Calculated properties

## Si (001) (2×1 phase, H-capped elsewhere), band of the rock of SiH3 bonded to Si (2 modes per cell) at the reacting site after the step Si2H6(g) → Si2H5* + H* (at the two atoms of one dimer (bare Si and bare Ge)), supercell cross-section 2.4 nm²
GGA-PBEsol results
remark: the product may have lower forms
harmonic wavenumber (intensity-weighted mean): 476 cm-1

## amorphous SiO2 slab bearing 4.1 OH per square nanometer of surface, band of the symmetric N-C stretch of CH3 bonded to N (mixed with the rock of CH3 bonded to N; 2 modes per cell) at the reacting site before the step O-H* + O-Hf(C5H5)(NMe2)2* → (O)2Hf(C5H5)(NMe2)* + HNMe2 (earlier: HfCp(NMe2)3 binds at O-H and loses NMe2 as HNMe2), supercell cross-section 1.5 nm²
r²SCAN+rVV10 results
remark: such values missed their lab check in r2SCAN+rVV10; one small patch, and a learned potential made the glass
harmonic wavenumber (intensity-weighted mean): 943 cm-1
harmonic wavenumber with D in place of H: 821 cm-1

## hydroxylated monoclinic HfO2(-111), with 2.3 terminal OH and 2.3 bridging OH per nm², band of the Hf-Cl stretch of Cl bonded to Hf (mixed with the skeletal bend at Hf bonded to three Cl and three O; skeletal bend at Hf bonded to Cl and six O; one mode per cell) at the reacting site after the step O-H* + HfCl4 → O-HfCl3* + HCl, 1.3 nm² cell
r²SCAN+rVV10 results
remark: such values missed their lab check in r2SCAN+rVV10; the product may have lower forms; less sure, as it couples to atoms that were held
harmonic wavenumber: 360 cm-1
harmonic wavenumber with D in place of H: 357 cm-1

## hexagonal gallium mononitride, F_i–H_i pair, charge 0, Cs symmetry, local vibrational mode: the highest of 8, mainly a stretch of N-H
r²SCAN results
harmonic wavenumber: 3555 cm-1
harmonic wavenumber (D in place of the defect's H): 2590 cm-1
harmonic wavenumber (¹⁵N in place of ¹⁴N at an N 1.01 Å from the defect's H): 3548 cm-1

## beta-trisilicon tetranitride, C_Si–H_i pair, charge -3, C1 symmetry, local vibrational mode: the 2nd highest of 3 found about its light atoms, a bend or wag of H across its bond to C
RPBE at r²SCAN's lattice results
remark: further local modes may be missing
harmonic wavenumber: 1384 cm-1

## gaseous WF2Cl⁺, triplet, cation of: chlorodifluorotungsten
ωB97X-D3(BJ) results
remark: a ground state's spin is unsure
harmonic wavenumber (mode 1 of 6 in ascending order): 97 cm-1
harmonic wavenumber (mode 2 of 6 in ascending order): 124 cm-1
harmonic wavenumber (mode 3 of 6 in ascending order): 185 cm-1
harmonic wavenumber (mode 4 of 6 in ascending order): 492 cm-1
harmonic wavenumber (mode 5 of 6 in ascending order): 777 cm-1
harmonic wavenumber (mode 6 of 6 in ascending order): 798 cm-1

## monoclinic indium gallium zinc oxide (P2/m, No. 10), Si_Ga–Si_Ga pair, Ga and Zn ordered in rows, charge +2, Ci but nearly C2h symmetry, local vibrational mode: the 2nd highest of 8
r²SCAN results
remark: its lab check passed, but had no case like this
harmonic wavenumber: 921 cm-1
harmonic wavenumber (³⁰Si in place of ²⁸Si at both of the defect's Si): 908 cm-1

## monoclinic gallium sesquioxide, Hf_Ga–H_i pair, charge 0, at a 6-fold site of Ga, Cs symmetry, local vibrational mode: the highest of 3
PBEsol at r²SCAN's lattice results
harmonic wavenumber (80-site cell, one k-point): 1465 cm-1

## zinc-blende gallium monoarsenide, As_Ga–Be_Ga pair, charge -1, Cs symmetry, local vibrational mode: the 2nd highest of 3
PBEsol at r²SCAN's lattice results
harmonic wavenumber (64-site cell, one k-point): 499 cm-1

## (0001)-oriented α-Al2O3 with a hydroxylated surface (15.3 bridging OH sites/nm²), band of the Si-O stretch of O bonded to two Al and Si (mixed with the skeletal bend at Si bonded to three C and O; one mode per cell) at the reacting site after the step O-H* + SiMe3Cl → O-SiMe3* + HCl, supercell cross-section 1.4 nm²
rev-vdW-DF2 results
remark: such values missed their lab check in r2SCAN+rVV10; the product may have lower forms
harmonic wavenumber: 890 cm-1

## otherwise H-covered Ge(110), band of the Si-H stretch of SiH bonded to two Cl and Ge (one mode per cell) at the reacting site after the step SiH2Cl2(g) → SiHCl2* + H* (at two bonded surface atoms (bare Ge and bare Ge)), 1.4 nm² cell
r²SCAN+rVV10 results
remark: the product may have lower forms
harmonic wavenumber: 2243 cm-1
anharmonic wavenumber (Morse estimate): 2163 cm-1
harmonic wavenumber with D in place of H: 1614 cm-1

## otherwise H-covered 3C-SiC(001)-2×1, band of the bend of SiH bonded to two C and Si (the higher in wavenumber of 2 such; one mode per cell) at the reacting site before the step C2H2(g) → C2H2* (at the two atoms of one dimer (bare Si and bare Si)), 1.5 nm² cell
rev-vdW-DF2 results
remark: less sure, as it couples to atoms that were held
harmonic wavenumber: 707 cm-1

## gaseous Mo(O)H2, name: dihydridooxomolybdenum
ωB97X-D3(BJ) results
harmonic wavenumber (mode 1 of 6 in ascending order): 208 cm-1
harmonic wavenumber (mode 2 of 6 in ascending order): 548 cm-1
harmonic wavenumber (mode 3 of 6 in ascending order): 755 cm-1
harmonic wavenumber (mode 4 of 6 in ascending order): 1110 cm-1
harmonic wavenumber (mode 5 of 6 in ascending order): 1826 cm-1
harmonic wavenumber (mode 6 of 6 in ascending order): 1848 cm-1

## clean Co(0001), band of the rock of CH2 bonded to C and S (mixed with the rock of CH3 bonded to C; one mode per cell) at the reacting site after the step EtSH → SEt* + H* (EtSH dissociates at a bond to H), supercell cross-section 0.8 nm²
rev-vdW-DF2 results
remark: such values missed their lab check in r2SCAN+rVV10; the product may have lower forms
harmonic wavenumber: 739 cm-1

## NH2/H-terminated AlN(10-10) (one NH2 on each surface Al, one H on each surface N), band of the bend of NH bonded to three Al (2 modes per cell) at the reacting site after the step N-H* + Hf(NEtMe)4 → N-Hf(NEtMe)3* + HNEtMe, supercell cross-section 0.9 nm²
rev-vdW-DF2 results
remark: the product may have lower forms
harmonic wavenumber (intensity-weighted mean): 1015 cm-1

## Si0.5Ge0.5(100)-(2×1):H (one H bonded to each dimer atom), band of the bend of GeH bonded to Ge and two Si (2 modes per cell) at the reacting site after the step Si-H* + MoO2Cl2 → Si-MoO2Cl* + HCl, supercell cross-section 1.2 nm²
GGA-PBEsol results
remark: one random arrangement of the alloy; the product may have lower forms
harmonic wavenumber (intensity-weighted mean): 531 cm-1